First-principles data

Q: What does HSE06 hybrid DFT give for O4PaTl [P4/nbm]?
A: The calculated band gap is 3.34 eV.